formula & theory & nearest-neighbour Br_ads–Hf_surf distance [angstrom] \\
\hline
atomic Br adsorbed on Si-terminated HfSi(210) (axes b < c < a) & rev-vdW-DF2 & 2.53 \\